Relaxed structures from a DFT study of AlEt3 adsorbed on fluorinated β-Ga2O3(010), with 2.9 terminal F and 8.7 bridging F per nm²

They can include metastable forms and reference structures, such as a clean host or a free molecule. Learned potentials proposed many of the starting structures, and made any amorphous part.

A slab (AlC6F32Ga48H15O56), relaxed in r2SCAN+rVV10 with the first 48 atoms held:
158
Lattice="11.595 0 0 -2.9132 11.8541 0 0 0 31" pbc="T T F"
F 0.421 1.846 5.002
F 6.207 1.847 5.006
F 2.45 10.017 5.001
F 8.243 10.016 5
F 1.438 5.93 5.186
F 7.235 5.929 5.186
F 4.337 5.929 5.371
F 10.134 5.93 5.371
Ga 0.072 5.023 6.224
Ga 5.868 5.022 6.224
Ga 2.802 6.839 6.224
Ga 8.6 6.838 6.224
F 1.545 0.019 6.572
F 7.342 0.02 6.572
Ga 1.179 1.976 6.566
Ga 6.975 1.976 6.567
O 1.456 3.825 6.609
F 4.438 3.794 6.647
O 7.253 3.825 6.608
F 10.237 3.793 6.646
O 1.418 8.035 6.608
O 7.216 8.034 6.609
F -1.565 8.067 6.646
F 4.232 8.066 6.645
Ga 1.692 9.885 6.566
Ga 7.489 9.884 6.566
F 1.327 11.842 6.574
F 7.125 11.844 6.573
O 0.003 5.939 7.832
O 2.871 5.923 7.832
O 5.801 5.938 7.832
O 8.669 5.922 7.832
O 2.711 2.022 7.922
O 8.508 2.022 7.923
Ga 2.882 4.02 7.894
Ga 8.68 4.019 7.893
Ga -0.009 7.841 7.893
Ga 5.79 7.84 7.894
O 0.161 9.838 7.921
O 5.959 9.839 7.92
Ga 4.268 1.071 8.055
Ga 10.066 1.071 8.054
O 0.104 1.823 8.086
O 5.9 1.823 8.087
O 2.77 10.037 8.085
O 8.567 10.038 8.085
Ga -1.396 10.79 8.053
Ga 4.402 10.79 8.053
Ga 5.765 4.842 9.308
Ga -0.04 4.853 9.324
Ga 2.911 7.015 9.321
Ga 8.704 7.013 9.32
O 4.155 3.969 9.371
O 9.957 3.964 9.376
O -1.283 7.89 9.373
O 4.517 7.89 9.386
O 7.335 3.839 9.466
O 1.537 3.857 9.469
O 1.338 8.017 9.469
O 7.131 8.01 9.474
O 4.261 0.061 9.587
O 10.066 0.056 9.582
Ga 7.143 1.845 9.563
Ga 1.342 1.858 9.56
Ga 1.541 10.006 9.566
Ga 7.326 9.998 9.561
O -1.394 11.801 9.587
O 4.403 11.785 9.607
O 5.858 5.863 10.847
Ga 2.971 4.089 10.879
Ga 8.783 4.062 10.894
O 0.072 5.877 10.863
O 2.82 6.009 10.875
O 8.611 5.978 10.852
Ga -0.105 7.79 10.887
Ga 5.682 7.778 10.916
O 2.78 2.09 10.981
O 8.592 2.069 10.979
O 0.082 9.778 10.986
O 5.877 9.773 10.987
Ga 4.356 1.091 11.123
Ga 10.167 1.083 11.117
O 5.974 1.947 11.08
O 0.168 1.978 11.076
O 2.707 9.897 11.09
O 8.498 9.896 11.08
Ga -1.493 10.78 11.128
Ga 4.311 10.786 11.179
O 4.202 4.088 12.342
Ga 5.854 4.791 12.334
O 10.025 4.132 12.382
Ga 0.058 4.888 12.408
Ga 2.841 7.037 12.4
Ga 8.624 6.984 12.382
O -1.344 7.739 12.359
O 1.608 3.928 12.539
O 7.434 3.889 12.488
O 4.499 7.726 12.451
O 7.074 7.934 12.527
O 1.261 7.952 12.535
O 1.45 0.02 12.616
O 4.291 0.009 12.61
O 10.135 0.005 12.608
Ga 1.442 1.923 12.555
Ga 7.243 1.886 12.575
Ga 1.421 9.96 12.565
Ga 7.21 9.957 12.553
O 4.325 11.844 12.704
O 8.675 2.116 13.84
F -0.107 2.156 13.819
F 5.67 2.201 13.762
F 5.87 5.788 13.835
F 2.937 9.733 13.802
F 8.771 9.722 13.807
O 5.802 9.756 13.82
O 2.853 2.131 13.862
Ga 3.139 3.974 13.866
Ga 8.923 3.96 13.878
F 2.802 5.944 13.885
F 8.56 5.92 13.875
F 0.096 5.959 13.906
Ga -0.284 7.913 13.883
Ga 5.67 7.862 13.943
O -0.009 9.754 13.854
Ga 4.229 0.935 14.214
Ga 10.065 0.919 14.212
Ga -1.4 10.954 14.221
Ga 4.412 10.906 14.343
F 0.005 0.006 15.083
F 5.657 0.111 15.089
F 2.835 0.015 15.265
F 8.788 0.036 15.285
F -1.157 7.772 15.398
F 9.559 4.129 15.499
F 3.817 4.163 15.475
H 2.24 7.392 15.874
C 5.567 7.592 15.9
H 4.472 7.551 16.048
F 4.153 10.142 16.097
H 6.026 8.536 16.232
H 1.536 8.973 16.236
H 5.731 5.471 16.284
H 7.285 6.318 16.278
C 6.236 6.393 16.565
C 1.792 8.001 16.669
H 0.858 7.512 16.951
Al 4.412 9.085 17.471
H 6.199 6.479 17.655
C 2.748 8.155 17.865
H 6.745 9.87 18.122
H 8.174 0.064 18.255
H 2.966 7.17 18.296
C 5.779 9.824 18.638
H 2.239 8.704 18.667
C 5.381 11.239 19.102
H 5.94 9.177 19.507
H 4.437 11.236 19.653
H 6.134 11.676 19.762

A slab (AlC6F32Ga48H15O56), relaxed in r2SCAN+rVV10 with the first 48 atoms held:
158
Lattice="11.595 0 0 -2.9132 11.8541 0 0 0 31" pbc="T T F"
F 0.421 1.846 5.002
F 6.207 1.847 5.006
F 2.45 10.017 5.001
F 8.243 10.016 5
F 1.438 5.93 5.186
F 7.235 5.929 5.186
F 4.337 5.929 5.371
F 10.134 5.93 5.371
Ga 0.072 5.023 6.224
Ga 5.868 5.022 6.224
Ga 2.802 6.839 6.224
Ga 8.6 6.838 6.224
F 1.545 0.019 6.572
F 7.342 0.02 6.572
Ga 1.179 1.976 6.566
Ga 6.975 1.976 6.567
O 1.456 3.825 6.609
F 4.438 3.794 6.647
O 7.253 3.825 6.608
F 10.237 3.793 6.646
O 1.418 8.035 6.608
O 7.216 8.034 6.609
F -1.565 8.067 6.646
F 4.232 8.066 6.645
Ga 1.692 9.885 6.566
Ga 7.489 9.884 6.566
F 1.327 11.842 6.574
F 7.125 11.844 6.573
O 0.003 5.939 7.832
O 2.871 5.923 7.832
O 5.801 5.938 7.832
O 8.669 5.922 7.832
O 2.711 2.022 7.922
O 8.508 2.022 7.923
Ga 2.882 4.02 7.894
Ga 8.68 4.019 7.893
Ga -0.009 7.841 7.893
Ga 5.79 7.84 7.894
O 0.161 9.838 7.921
O 5.959 9.839 7.92
Ga 4.268 1.071 8.055
Ga 10.066 1.071 8.054
O 0.104 1.823 8.086
O 5.9 1.823 8.087
O 2.77 10.037 8.085
O 8.567 10.038 8.085
Ga -1.396 10.79 8.053
Ga 4.402 10.79 8.053
Ga -0.037 4.846 9.321
Ga 5.764 4.848 9.32
Ga 2.913 7.008 9.324
Ga 8.703 7.018 9.308
O 4.156 3.971 9.375
O 9.952 3.97 9.387
O -1.282 7.892 9.371
O 4.513 7.897 9.376
O 1.535 3.844 9.47
O 7.337 3.85 9.475
O 1.336 8.004 9.469
O 7.134 8.021 9.466
O 4.268 0.059 9.588
O 10.065 0.075 9.607
Ga 1.333 1.854 9.566
Ga 7.142 1.863 9.562
Ga 1.532 10.002 9.56
Ga 7.325 10.016 9.563
O -1.387 11.799 9.586
O 4.402 11.804 9.582
O 8.61 5.998 10.847
Ga 2.978 4.071 10.889
Ga 8.786 4.082 10.916
O 0.052 5.851 10.875
O 5.856 5.882 10.853
O 2.801 5.984 10.863
Ga -0.098 7.772 10.879
Ga 5.685 7.799 10.895
O 2.792 2.083 10.985
O 8.591 2.087 10.988
O 0.094 9.77 10.981
O 5.877 9.791 10.979
Ga 4.366 1.081 11.129
O 0.167 1.963 11.089
O 5.969 1.964 11.081
O 2.706 9.883 11.076
O 8.494 9.913 11.08
Ga -1.482 10.769 11.122
Ga 4.302 10.778 11.117
Ga 10.158 1.075 11.18
Ga 8.615 7.069 12.335
O -1.329 7.773 12.342
O 4.214 4.124 12.365
Ga 0.03 4.822 12.4
Ga 5.843 4.877 12.383
Ga 2.815 6.973 12.407
O 4.443 7.728 12.383
O 1.611 3.908 12.535
O 7.392 3.926 12.528
O 9.967 4.135 12.453
O 1.266 7.934 12.537
O 7.035 7.97 12.489
O 7.246 0.001 12.608
Ga 1.453 1.899 12.564
Ga 7.257 1.904 12.554
Ga 1.431 9.938 12.555
Ga 7.225 9.974 12.575
O 1.423 11.84 12.617
O -1.418 11.851 12.609
O 10.143 0.016 12.703
F -0.064 2.126 13.801
F 5.694 2.14 13.809
O 8.665 2.104 13.82
F 8.6 6.072 13.836
F 2.98 9.704 13.819
O 5.793 9.744 13.839
F 8.798 9.658 13.763
O 2.88 2.106 13.853
Ga 3.15 3.949 13.886
Ga 8.795 3.998 13.944
F 0.073 5.918 13.881
F 2.776 5.905 13.907
F 5.907 5.939 13.877
Ga -0.264 7.886 13.865
Ga 5.545 7.9 13.879
O 0.02 9.729 13.861
Ga 4.271 0.906 14.222
Ga -1.357 10.926 14.213
Ga 4.402 10.941 14.212
Ga 10.054 0.953 14.343
F 5.781 0 15.083
F -2.787 11.749 15.087
F 0.038 11.844 15.265
F 5.679 11.825 15.285
F 3.986 4.088 15.421
F -0.93 7.692 15.479
F 4.914 7.731 15.501
H 1.025 3.394 15.932
C 8.886 4.263 15.904
F 10.316 1.723 16.094
H 9.981 4.287 16.053
H 8.41 3.325 16.233
H 0.418 5.031 16.226
H 7.187 5.563 16.28
H 8.753 6.388 16.28
C 8.236 5.474 16.566
C 0.912 4.175 16.695
H 1.916 4.502 16.972
Al 10.029 2.769 17.472
H 8.273 5.392 17.656
C 0.114 3.654 17.903
H 7.819 1.658 17.976
H 0.717 2.912 18.443
C 8.617 2.066 18.609
H -0.043 4.465 18.621
H 9.547 0.124 19.017
H 8.151 2.873 19.185
C 9.126 0.971 19.564
H 8.325 0.577 20.194
H 9.905 1.345 20.231

A slab (AlC6F32Ga48H15O56), relaxed in r2SCAN+rVV10 with the first 48 atoms held:
158
Lattice="11.595 0 0 -2.9132 11.8541 0 0 0 31" pbc="T T F"
F 0.421 1.846 5.002
F 6.207 1.847 5.006
F 2.45 10.017 5.001
F 8.243 10.016 5
F 1.438 5.93 5.186
F 7.235 5.929 5.186
F 4.337 5.929 5.371
F 10.134 5.93 5.371
Ga 0.072 5.023 6.224
Ga 5.868 5.022 6.224
Ga 2.802 6.839 6.224
Ga 8.6 6.838 6.224
F 1.545 0.019 6.572
F 7.342 0.02 6.572
Ga 1.179 1.976 6.566
Ga 6.975 1.976 6.567
O 1.456 3.825 6.609
F 4.438 3.794 6.647
O 7.253 3.825 6.608
F 10.237 3.793 6.646
O 1.418 8.035 6.608
O 7.216 8.034 6.609
F -1.565 8.067 6.646
F 4.232 8.066 6.645
Ga 1.692 9.885 6.566
Ga 7.489 9.884 6.566
F 1.327 11.842 6.574
F 7.125 11.844 6.573
O 0.003 5.939 7.832
O 2.871 5.923 7.832
O 5.801 5.938 7.832
O 8.669 5.922 7.832
O 2.711 2.022 7.922
O 8.508 2.022 7.923
Ga 2.882 4.02 7.894
Ga 8.68 4.019 7.893
Ga -0.009 7.841 7.893
Ga 5.79 7.84 7.894
O 0.161 9.838 7.921
O 5.959 9.839 7.92
Ga 4.268 1.071 8.055
Ga 10.066 1.071 8.054
O 0.104 1.823 8.086
O 5.9 1.823 8.087
O 2.77 10.037 8.085
O 8.567 10.038 8.085
Ga -1.396 10.79 8.053
Ga 4.402 10.79 8.053
Ga 5.754 4.841 9.31
Ga -0.059 4.852 9.321
Ga 8.716 7.019 9.312
O 9.95 3.936 9.378
O 4.135 3.98 9.377
Ga 2.934 7.005 9.358
O -1.269 7.896 9.381
O 4.542 7.889 9.405
O 7.326 3.828 9.465
O 1.522 3.864 9.468
O 1.347 8.011 9.471
O 7.145 8.02 9.471
O 10.053 0.036 9.556
O 4.249 0.056 9.575
Ga 7.145 1.835 9.553
Ga 1.346 1.853 9.552
Ga 1.541 10.002 9.553
Ga 7.33 9.983 9.557
O -1.403 11.791 9.595
O 4.403 11.78 9.614
O 8.657 5.97 10.836
Ga 2.921 4.134 10.879
Ga 8.76 4.054 10.892
O 5.859 5.848 10.85
O 0.042 5.859 10.87
O 2.845 6.061 10.949
Ga -0.067 7.777 10.894
O 8.572 2.04 11.005
O 2.753 2.072 10.954
Ga 5.704 7.763 10.967
O 0.092 9.787 10.986
O 5.872 9.818 11.023
Ga 4.328 1.093 11.103
Ga 10.156 1.06 11.068
O 0.162 1.934 11.077
O 5.971 1.899 11.065
O 2.703 9.921 11.077
O 8.494 9.938 11.099
Ga -1.483 10.781 11.149
Ga 4.296 10.81 11.215
O 4.157 4.013 12.294
Ga 5.792 4.77 12.329
Ga 8.637 7.048 12.32
O 10.011 4.004 12.392
Ga 0.017 4.846 12.398
O -1.323 7.795 12.36
O 7.097 7.962 12.42
Ga 1.461 1.899 12.517
O 1.557 3.884 12.496
O 7.407 3.915 12.45
Ga 2.943 7.106 12.53
O 4.588 7.829 12.498
O 1.292 7.94 12.537
Ga 7.157 9.916 12.507
Ga 1.42 9.988 12.524
O 10.135 0.036 12.605
O 4.266 0.055 12.614
Ga 7.175 1.846 12.565
O -1.478 11.835 12.679
O 4.366 11.783 12.806
F 5.644 2.328 13.668
Ga 8.816 4.022 13.845
F 8.592 5.942 13.792
F 2.832 9.853 13.786
O 2.792 2.133 13.852
O 8.457 2.151 13.948
Ga 3.121 3.977 13.852
F 5.563 5.667 13.854
F 2.675 5.846 13.854
F 0.017 5.919 13.886
Ga -0.218 7.874 13.868
O 0.073 9.721 13.854
Ga 9.952 1.18 14.013
F -0.041 2.049 13.958
F 8.635 9.679 13.998
Ga 4.251 1.068 14.196
O 6.158 9.854 14.161
Ga 5.605 7.774 14.266
Ga -1.096 11.006 14.289
Ga 4.259 10.846 14.527
F 3.92 7.944 14.932
F 5.612 0.389 15.143
F 3.054 0.063 15.333
F 3.842 4.027 15.448
F 9.599 4.095 15.407
F -1.039 7.81 15.417
Al 7.541 10.265 15.404
F -2.43 11.413 15.445
F 9.767 0.128 15.489
H 7.143 6.179 15.456
C 6.728 7.134 15.76
H 7.592 7.76 15.983
C 4.391 10.682 16.477
H 2.935 9.084 16.703
H 5.26 10.06 16.698
H 5.078 6.162 16.775
H 2.262 10.704 16.933
H 4.587 11.683 16.863
C 5.836 6.919 16.984
C 3.136 10.078 17.1
H 5.304 7.82 17.293
H 8.756 9.219 17.304
C 7.8 9.758 17.265
H 7.062 9.05 17.64
H 6.434 6.573 17.832
H 8.604 11.708 17.883
H 3.276 9.986 18.181
C 7.855 10.979 18.198
H 6.895 11.497 18.237
H 8.102 10.679 19.219

A slab (AlC6F32Ga48H15O56), relaxed in r2SCAN+rVV10 with the first 48 atoms held:
158
Lattice="11.595 0 0 -2.9132 11.8541 0 0 0 31" pbc="T T F"
F 0.421 1.846 5.002
F 6.207 1.847 5.006
F 2.45 10.017 5.001
F 8.243 10.016 5
F 1.438 5.93 5.186
F 7.235 5.929 5.186
F 4.337 5.929 5.371
F 10.134 5.93 5.371
Ga 0.072 5.023 6.224
Ga 5.868 5.022 6.224
Ga 2.802 6.839 6.224
Ga 8.6 6.838 6.224
F 1.545 0.019 6.572
F 7.342 0.02 6.572
Ga 1.179 1.976 6.566
Ga 6.975 1.976 6.567
O 1.456 3.825 6.609
F 4.438 3.794 6.647
O 7.253 3.825 6.608
F 10.237 3.793 6.646
O 1.418 8.035 6.608
O 7.216 8.034 6.609
F -1.565 8.067 6.646
F 4.232 8.066 6.645
Ga 1.692 9.885 6.566
Ga 7.489 9.884 6.566
F 1.327 11.842 6.574
F 7.125 11.844 6.573
O 0.003 5.939 7.832
O 2.871 5.923 7.832
O 5.801 5.938 7.832
O 8.669 5.922 7.832
O 2.711 2.022 7.922
O 8.508 2.022 7.923
Ga 2.882 4.02 7.894
Ga 8.68 4.019 7.893
Ga -0.009 7.841 7.893
Ga 5.79 7.84 7.894
O 0.161 9.838 7.921
O 5.959 9.839 7.92
Ga 4.268 1.071 8.055
Ga 10.066 1.071 8.054
O 0.104 1.823 8.086
O 5.9 1.823 8.087
O 2.77 10.037 8.085
O 8.567 10.038 8.085
Ga -1.396 10.79 8.053
Ga 4.402 10.79 8.053
Ga -0.053 4.831 9.299
Ga 5.756 4.849 9.324
Ga 2.919 7.03 9.301
Ga 8.714 7.009 9.319
O 4.142 3.98 9.398
O 9.941 3.95 9.372
O -1.287 7.915 9.368
O 4.535 7.884 9.398
O 7.319 3.833 9.463
O 1.539 3.859 9.468
O 1.343 8.03 9.458
O 7.14 8 9.465
O 4.259 0.078 9.615
O 10.073 0.058 9.577
Ga 7.127 1.825 9.574
Ga 1.353 1.869 9.551
Ga 1.551 10.023 9.575
Ga 7.32 10.002 9.553
O -1.385 11.815 9.573
O 4.4 11.768 9.617
O 0.034 5.88 10.82
Ga 8.726 4.05 10.88
Ga 2.964 4.115 10.912
O 5.85 5.832 10.883
O 2.826 6.043 10.869
O 8.63 5.98 10.852
Ga -0.106 7.802 10.865
Ga 5.75 7.763 10.918
O 2.792 2.096 11.023
O 8.564 2.05 10.968
O 0.099 9.805 11.004
O 5.903 9.777 10.971
Ga 10.154 1.097 11.103
O 5.962 1.923 11.097
O 0.168 1.987 11.055
O 2.704 9.925 11.105
O 8.52 9.88 11.054
Ga -1.488 10.779 11.096
Ga 4.353 1.064 11.198
Ga 4.335 10.779 11.213
O 9.976 4.046 12.333
Ga -0.017 4.823 12.306
Ga 2.912 7.187 12.295
Ga 5.817 4.79 12.407
Ga 8.66 6.995 12.38
O -1.315 7.783 12.391
O 4.577 7.755 12.439
O 1.266 7.936 12.403
Ga 1.419 1.897 12.525
O 7.401 3.874 12.498
O 1.582 3.981 12.457
O 4.105 4.21 12.479
O 7.109 7.932 12.503
Ga 7.25 9.964 12.524
O 10.195 0.021 12.584
Ga 7.234 1.841 12.601
Ga 1.425 10.012 12.601
O -1.429 11.849 12.587
O 4.282 0.049 12.766
O 4.355 11.799 12.756
F 5.682 2.129 13.731
F 2.866 9.625 13.749
O 8.673 2.085 13.844
F -0.091 2.212 13.774
F -0.215 5.915 13.783
Ga -0.038 7.829 13.79
F 8.782 9.67 13.821
O 5.898 9.773 13.795
O 2.724 2.163 13.915
Ga 8.895 3.931 13.861
Ga 2.92 3.96 13.916
F 5.951 5.799 13.885
F 8.61 5.925 13.867
O -0.021 9.654 13.928
F 2.78 6.398 14.023
Ga 5.702 7.897 13.985
Ga 10.139 0.949 14.193
Ga -1.414 10.908 14.185
Ga 4.11 1.032 14.375
Ga 4.581 10.888 14.448
F 0.106 0.036 15.02
F 1.388 4.559 15.109
F -0.196 11.79 15.258
F 9.153 0.041 15.39
F 3.715 4.737 15.4
F 0.92 7.318 15.368
F 9.589 4.144 15.456
Al 2.19 5.988 15.73
C 5.643 7.667 15.921
F 4.816 1.229 15.955
H 1.734 10.458 16.067
H 5.446 6.624 16.165
H 7.805 7.535 16.191
H 4.816 8.27 16.305
H 2.73 9.042 16.349
H 7.174 9.186 16.268
C 3.865 10.904 16.262
H 6.652 0.098 16.528
C 6.965 8.147 16.531
C 2.618 10.1 16.593
H 4.73 10.545 16.827
C 2.527 6.346 17.599
H 6.937 8.078 17.621
H 3.4 6.996 17.711
H 2.407 10.172 17.663
H 2.836 5.387 18.032
H 1.05 7.906 17.991
H 0.456 6.282 18.306
C 1.336 6.926 18.373
H 1.57 7.044 19.434

A slab (AlC6F32Ga48H15O56), relaxed in r2SCAN+rVV10 with the first 48 atoms held:
158
Lattice="11.595 0 0 -2.9132 11.8541 0 0 0 31" pbc="T T F"
F 0.421 1.846 5.002
F 6.207 1.847 5.006
F 2.45 10.017 5.001
F 8.243 10.016 5
F 1.438 5.93 5.186
F 7.235 5.929 5.186
F 4.337 5.929 5.371
F 10.134 5.93 5.371
Ga 0.072 5.023 6.224
Ga 5.868 5.022 6.224
Ga 2.802 6.839 6.224
Ga 8.6 6.838 6.224
F 1.545 0.019 6.572
F 7.342 0.02 6.572
Ga 1.179 1.976 6.566
Ga 6.975 1.976 6.567
O 1.456 3.825 6.609
F 4.438 3.794 6.647
O 7.253 3.825 6.608
F 10.237 3.793 6.646
O 1.418 8.035 6.608
O 7.216 8.034 6.609
F -1.565 8.067 6.646
F 4.232 8.066 6.645
Ga 1.692 9.885 6.566
Ga 7.489 9.884 6.566
F 1.327 11.842 6.574
F 7.125 11.844 6.573
O 0.003 5.939 7.832
O 2.871 5.923 7.832
O 5.801 5.938 7.832
O 8.669 5.922 7.832
O 2.711 2.022 7.922
O 8.508 2.022 7.923
Ga 2.882 4.02 7.894
Ga 8.68 4.019 7.893
Ga -0.009 7.841 7.893
Ga 5.79 7.84 7.894
O 0.161 9.838 7.921
O 5.959 9.839 7.92
Ga 4.268 1.071 8.055
Ga 10.066 1.071 8.054
O 0.104 1.823 8.086
O 5.9 1.823 8.087
O 2.77 10.037 8.085
O 8.567 10.038 8.085
Ga -1.396 10.79 8.053
Ga 4.402 10.79 8.053
Ga 5.76 4.846 9.317
Ga -0.059 4.861 9.34
Ga 2.93 7.034 9.307
Ga 8.713 6.996 9.337
O 4.144 3.977 9.378
O 9.939 3.962 9.403
O -1.278 7.885 9.383
O 4.535 7.917 9.392
Ga 7.155 1.85 9.541
Ga 1.347 1.859 9.548
O 7.329 3.846 9.455
O 1.525 3.864 9.47
O 1.335 8.002 9.459
O 7.148 8.025 9.49
Ga 7.335 10.003 9.548
O 4.248 0.039 9.565
O 10.062 0.055 9.575
Ga 1.529 9.988 9.556
O -1.392 11.794 9.595
O 4.401 11.78 9.602
O 5.837 5.878 10.847
Ga 2.945 4.119 10.878
Ga 8.753 4.057 10.95
O 0.003 5.842 10.914
O 2.812 6.038 10.857
O 8.633 5.989 10.888
Ga -0.094 7.77 10.902
Ga 5.713 7.784 10.935
O 5.955 1.91 11.033
O 8.566 2.041 10.962
O 2.791 2.09 10.954
O 0.108 9.77 10.985
O 5.891 9.822 11.024
Ga 4.342 1.059 11.093
Ga 10.162 1.094 11.1
O 0.192 1.945 11.082
O 2.715 9.876 11.07
O 8.493 9.964 11.09
Ga -1.456 10.761 11.139
Ga 4.294 10.789 11.176
Ga 5.827 4.802 12.35
O 7.393 3.897 12.403
O 4.134 4.198 12.364
Ga -0.065 4.794 12.438
Ga 8.618 7.029 12.403
Ga 2.885 7.06 12.38
O -1.358 7.847 12.365
O 4.501 7.87 12.438
Ga 7.178 1.849 12.509
Ga 1.508 1.869 12.505
O 1.542 3.913 12.524
O 9.946 3.935 12.489
O 1.278 7.936 12.498
O 7.065 7.988 12.525
Ga 7.189 10.076 12.485
O 4.325 0.012 12.601
Ga 1.496 9.952 12.56
O 10.155 0.166 12.677
O -1.375 11.794 12.664
O 4.326 11.766 12.735
F 5.625 2.348 13.621
O 2.88 2.167 13.774
F 5.971 5.894 13.771
O 8.357 2.023 13.915
Ga 3.021 4.027 13.858
F 0.056 5.936 13.885
F 8.795 5.948 13.858
F 2.752 5.998 13.867
Ga -0.234 7.873 13.857
O 0.174 9.701 13.908
F 2.983 9.741 13.863
F 8.69 9.783 13.883
F 0.272 1.798 13.99
Ga 5.631 7.908 13.995
Ga 4.286 1.085 14.142
Ga 10.057 1.459 14.128
Ga 8.65 3.936 14.056
O 6.213 9.884 14.115
Ga -1.026 10.989 14.293
Ga 4.312 11.019 14.488
F 10.176 3.21 15.032
F 5.632 0.358 15.076
F 3.091 0.124 15.302
Al 7.644 10.272 15.346
F 7.568 4.273 15.39
F -1.054 7.818 15.408
F 10.035 0.147 15.454
F 3.505 4.161 15.529
H 3.847 7.3 15.597
F -2.232 11.122 15.644
C 4.899 7.545 15.774
H 5.384 5.454 16.13
H 4.917 8.488 16.315
C 4.591 11.02 16.435
C 5.57 6.427 16.572
H 6.65 6.546 16.644
H 7.714 0.207 16.69
H 5.483 10.442 16.674
H 8.546 8.547 16.88
H 3.051 9.524 16.894
C 7.714 9.254 16.992
H 6.836 8.638 17.18
C 3.391 10.505 17.23
H 2.547 11.187 17.168
H 5.163 6.416 17.587
H 8.888 10.74 18.103
C 7.976 10.153 18.216
H 3.668 10.409 18.283
H 7.157 10.858 18.385
H 8.082 9.559 19.126

A slab (F32Ga48O56), relaxed in r2SCAN+rVV10 with the first 48 atoms held:
136
Lattice="11.595 0 0 -2.9132 11.8541 0 0 0 27" pbc="T T F"
F 0.421 1.846 5.002
F 6.207 1.847 5.006
F 2.45 10.017 5.001
F 8.243 10.016 5
F 1.438 5.93 5.186
F 7.235 5.929 5.186
F 4.337 5.929 5.371
F 10.134 5.93 5.371
Ga 0.072 5.023 6.224
Ga 5.868 5.022 6.224
Ga 2.802 6.839 6.224
Ga 8.6 6.838 6.224
F 1.545 0.019 6.572
F 7.342 0.02 6.572
Ga 1.179 1.976 6.566
Ga 6.975 1.976 6.567
O 1.456 3.825 6.609
F 4.438 3.794 6.647
O 7.253 3.825 6.608
F 10.237 3.793 6.646
O 1.418 8.035 6.608
O 7.216 8.034 6.609
F -1.565 8.067 6.646
F 4.232 8.066 6.645
Ga 1.692 9.885 6.566
Ga 7.489 9.884 6.566
F 1.327 11.842 6.574
F 7.125 11.844 6.573
O 0.003 5.939 7.832
O 2.871 5.923 7.832
O 5.801 5.938 7.832
O 8.669 5.922 7.832
O 2.711 2.022 7.922
O 8.508 2.022 7.923
Ga 2.882 4.02 7.894
Ga 8.68 4.019 7.893
Ga -0.009 7.841 7.893
Ga 5.79 7.84 7.894
O 0.161 9.838 7.921
O 5.959 9.839 7.92
Ga 4.268 1.071 8.055
Ga 10.066 1.071 8.054
O 0.104 1.823 8.086
O 5.9 1.823 8.087
O 2.77 10.037 8.085
O 8.567 10.038 8.085
Ga -1.396 10.79 8.053
Ga 4.402 10.79 8.053
Ga -0.033 4.852 9.331
Ga 2.892 7.011 9.314
Ga 8.715 7.013 9.311
O 4.505 7.891 9.35
O 4.143 3.992 9.405
O 9.952 3.969 9.379
Ga 5.751 4.863 9.364
O -1.288 7.903 9.37
O 1.533 3.85 9.454
O 7.328 3.851 9.485
O 1.327 8.017 9.462
O 7.134 8.013 9.463
O 4.277 0.062 9.589
O 10.046 0.064 9.592
Ga 1.341 1.87 9.568
Ga 7.129 1.862 9.565
Ga 1.529 10.008 9.557
Ga 7.337 10.016 9.555
O -1.383 11.809 9.576
O 4.411 11.799 9.59
O 8.586 5.984 10.842
Ga 5.689 7.766 10.819
Ga 2.951 4.086 10.945
Ga 8.782 4.079 10.893
O 0.024 5.874 10.874
O 5.853 5.857 10.947
O 2.789 6.01 10.854
Ga -0.11 7.785 10.887
O 2.797 2.073 10.974
O 8.586 2.094 11.006
O 0.088 9.787 10.976
O 5.897 9.773 11.01
Ga 4.359 1.079 11.138
Ga 10.159 1.076 11.141
O 0.166 1.935 11.083
O 5.976 1.946 11.094
O 2.709 9.887 11.069
O 8.526 9.927 11.055
Ga -1.464 10.813 11.128
Ga 4.309 10.765 11.122
O -1.366 7.795 12.347
O 4.423 7.814 12.28
O 1.577 3.906 12.408
O 9.96 4.179 12.415
Ga 0.043 4.848 12.421
Ga 2.8 6.991 12.392
Ga 8.647 6.965 12.377
O 4.11 4.196 12.462
Ga 5.764 4.83 12.524
O 1.248 7.959 12.51
O 7.11 7.987 12.466
Ga 1.424 9.933 12.546
Ga 7.292 9.958 12.534
O 1.464 0.032 12.63
Ga 7.257 1.89 12.569
Ga 1.479 1.959 12.579
O 7.348 3.922 12.611
O 1.441 11.823 12.619
O 4.381 11.819 12.633
O 7.186 11.823 12.639
Ga 5.616 7.914 13.643
F 5.757 2.038 13.803
F -0.12 2.139 13.788
O 2.941 2.108 13.815
O 8.695 2.099 13.831
F 3.004 9.667 13.823
F 8.773 9.738 13.805
O 0.006 9.757 13.848
Ga 8.864 3.967 13.919
F 0.069 6 13.854
F 8.508 5.97 13.887
Ga -0.298 7.915 13.879
F 2.978 6.141 13.966
F 5.837 6.129 13.993
O 5.785 9.648 14.045
Ga 3.112 3.978 14.149
Ga 4.271 0.904 14.218
Ga 10.075 0.92 14.234
Ga 4.391 10.939 14.249
Ga -1.364 10.97 14.232
F 0 0.006 15.087
F 4.63 4.076 15.088
F 2.878 11.795 15.11
F 1.686 4.187 15.159
F 5.779 11.838 15.249
F 2.906 0.001 15.279
F -1.134 7.82 15.411
F 9.397 4.144 15.56
